We ran RPBE on the (100) surface of HfAu3 [Pmmn] (slab: large) and found that its RPBE-calculated oxygen adsorption energy ΔE_O* is -0.65 eV. We ran r2SCAN on TbTiPH [P4/nmm, No. 129] (remark: 4f moments left out; the magnetic order is undecided) and found that its maximum local moment m_max is 0.09 Bohr magnetons, its saturation magnetisation μ_0M_s is 0.00 T, its magnitude of the spin polarisation of the Fermi-level density of states is 0.00 % and its energy advantage of parallel spin alignment over the best alternative arrangement is -1.5 meV per magnetic atom. When PrAgAl [Pnma, No. 62] is calculated with r2SCAN, the average energy of a set of vacancies is 1.28 eV. We ran an optimally tuned hybrid with spin-orbit coupling on PbY4Ti3O14 [R-3m, No. 166] and found that its computed energy band gap is 4.5 eV. When Ni3Cu2Al [P4mm, No. 99] is calculated with r2SCAN, the crystal density is 8.21 g cm⁻³, the ΔE vs. competing phases is 32 meV atom⁻¹, the E_coh is 4.47 eV per atom and the total DOS at the Fermi energy is 0.42 per eV per atom. We ran HSE06 on Cu2GeSe2S [Imm2, No. 44] and found that its formation enthalpy is -0.4 eV per atom. We ran HSE06 on Nd8YCr7O24 [P-1, No. 2] and found that its crystal density is 6.94 g cm⁻³ and its ΔE vs. competing phases is 35 meV atom⁻¹. When CaMg11Al [C2/m] is calculated with r2SCAN, the crystal density is 1.81 g cm⁻³, the ΔE vs. competing phases is 29 meV atom⁻¹, the E_coh is 1.91 eV per atom and the total DOS at the Fermi energy is 0.39 per eV per atom. When Ti replacing Sn (Ti_{Sn}) in ZrSnO3 [R-3, No. 148] is calculated with the study of a defect in HSE06 (with r²SCAN+rVV10's lattice and size correction), the donor level below the CBM (HSE06) is 0.65 eV and the deepest defect transition level measured from the nearer of the VBM and CBM (HSE06) is 1.21 eV. When Na on Sr's site in Sr2HfO4 [P42/ncm] is calculated with derived from HSE06, and from the study of a defect (r²SCAN, against HSE06's band edges, with one trapped carrier's self-interaction removed), the distance from the dopant's acceptor transition level to the nearer of the VBM and CBM is 1.13 eV. We ran r2SCAN on V2Au4C [P-3m1, No. 164] (no spin) and found that its formation enthalpy is -0.3 eV per atom. When LiCa3OsO6 [R-3c, No. 167] is calculated with r2SCAN, the magnetization M is 0.0 μB per atom.